Compound  Symmetry  System  Method  Remark  m_e* [mₑ]
ordered AlAs0.4Sb0.6  No. 160  -  DFT-r2SCAN  -  0.13
LuBiC3N6  No. 146  under biaxial strain of +2% in the (0001) plane, other dimensions fixed  LAK  doubtful  1.25
vacancy-ordered double perovskite Rb2SeBr6  -  at a pressure of 4 GPa  mTASK  -  0.35
Mg2TiO4  I-42d  -  DFT-r2SCAN  -  3.49
Rb2PtC6N6  P-31m  -  DFT-PBEsol  doubtful  4.21
β′-MoO3  -  at a pressure of 1.5 GPa  DFT-PBEsol  -  0.53
CaAl2Te4  No. 97  (110) plane strained biaxially by +3%  LMBJ  -  0.35
C10H24P2O4  No. 12  at a pressure of 2 GPa  HSE06+D3(BJ)  -  2.14
Pb5Ge3O8  No. 107  -  TM  -  0.36
AgGaS2  No. 166  +1.5% [11-20]/[1-100] shear strain  DFT-r2SCAN  doubtful  0.32
MgSc2Te4  Ama2  -  DFT (LDA)  doubtful  1.95
C4H9PO4Se  Pc  -  rVV10  doubtful  2.22
ScInBr6  No. 225  -  PBEsol+SOC  -  0.22
LuSeO3F  P-1  -0.5% biaxial strain in the (001) plane  DFT-r2SCAN  doubtful  1.95
BAlN2  No. 29  under biaxial strain of +3% in the (001) plane, other dimensions fixed  DFT-PBEsol  -  0.63
C6Cl4O2  No. 14  at a pressure of 1.5 GPa  DFT (LDA)  doubtful  3.04
Cs2TlCl5  No. 107  under uniaxial strain of -0.75% in the [110] direction  DFT (LDA)  -  0.45
W2MoSe4Te2  P3m1  -0.75% biaxial strain in the (0001) plane  HSE06+D3  -  0.44
SnZnHf2O6  R3  -  DFT (LDA)  -  1.23
C8H8Cl4  No. 14  -  HSE06+D3  -  3.17
Al3PAsSb  No. 156  -  OFR2  -  0.39
WSe2  No. 187  at a pressure of 2 GPa  rev-vdW-DF2  -  0.46
C2H7N3O2  No. 2  (010) plane strained biaxially by +1.2%  r2SCAN+D3(BJ)  -  3.24
Li4IrO4  No. 87  -  DFT-r2SCAN  not the ground state; doubtful  5.07